First-principles data

## Mo2Se3Te in P3m1, #156
PBE+D3(BJ) results
hole eff. mass (directional harmonic avg.): 1.153 mₑ